Calculated properties

According to r²SCAN, Ni₈CAs [P4/mmm, no. 123] has a density of states within about 0.2 eV of the Fermi level of 1.085 states/eV per atom, a spin polarisation near the Fermi level of -36.88 % and a largest spin moment on one atom of 0.957 μB.
According to GGA-PBE, β-silicon carbide has a lattice constant a of 4.389 Å, a density of 3.151 g/cm³ and a mean distance to the nearest neighbour of 1.900 Å. Experimentally, it has a = 4.36 Å (3C, 300 K) and a density of 3.22 g/cm³ (β, X-ray density).
According to LDA, Cu₂SiPAs [P4mm, no. 99] (remark: doubtful: it includes the strain energy of another functional's geometry) has an energy of formation of 0.21 eV/atom.
At the GGA-PBEsol level, a sheet of HgSbSeS2 shows an ionization energy of 5.83 eV.